Within r2SCAN+rVV10 with HSE06 band edges, BaBiO3(111) covered by RuO2(100) (remark: this method failed a lab check: a barrier's change between two metals on one substrate) is found to have a ΦBn of 0.21 eV and a ΦBp of 0.38 eV.

LaCuOSe(100)/BaAgP(11-20) was studied in r2SCAN+rVV10 with HSE06 band edges, where its valence band offset of LaCuOSe with respect to BaAgP equals -0.96 eV and its conduction band offset of LaCuOSe with respect to BaAgP equals 0.93 eV.

HfGe2(010) on a Sr3Sn2O7(100) substrate was studied in r2SCAN+rVV10 (remark: this method failed a lab check: work of separation), where its work of separation equals 1.02 J m⁻².

Fm-3m ZrN(100) on P42/mnm IrO2(110) was studied in r2SCAN+rVV10, where its work of separation equals 4.34 J m⁻², its shortest nearest-neighbour distance across the interface equals 2.11 Å and its work function of ZrN minus that of IrO2 equals -3.93 eV.

Within r2SCAN+rVV10, Nb3Au(111) on a fcc Co(111) substrate is found to have a work of separation of 4.01 J m⁻², a shortest nearest-neighbour distance across the interface of 2.39 Å and a work function of Nb3Au minus that of Co of -1.19 eV.

Within r2SCAN+rVV10, MoSi2N4 on MgAl2Se4 is found to have an interlayer binding energy per unit area of 15.56 meV/Å², an interface spacing of 3.366 Å and an interfacial dipole shift of -0.082 eV.

Within r2SCAN+rVV10, 1L-WSeS/1L-phosphorene is found to have an interlayer binding energy per unit area of 18.59 meV/Å², an interface spacing of 3.397 Å and an interfacial dipole shift of -0.027 eV.

Cr2AlC(0001) on a Bi2Al4O9(010) substrate was studied in r2SCAN+rVV10, where its shortest nearest-neighbour distance across the interface equals 1.79 Å and its interface dipole (ID) equals 0.74 eV.

I4/mcm TiSb2(101) on F-43m GaAs(110) was studied in r2SCAN+rVV10 (remark: this method failed a lab check: work of separation), where its work of separation equals 0.97 J m⁻².

amorphous Sc0.9Ta0.1O1.6 on InGaAs2 was studied in r2SCAN with hybrid band edges (remark: a learned potential made the glass; this method failed its lab check), where its ΔEc (Sc0.9Ta0.1O1.6 relative to InGaAs2) equals 2.668 eV and its ΔEv (hole barrier) equals 2.565 eV.

Er3Si5 on GaSb(110) was studied in r²SCAN, where its areal energy density of the interface equals -0.36 J m⁻².

Within r2SCAN+rVV10, F-43m CdSe(110) on I41/amd ZrSiO4(100) is found to have a work of separation of 0.76 J m⁻², a shortest nearest-neighbour distance across the interface of 2.26 Å and an interface dipole (ID) of -0.07 eV.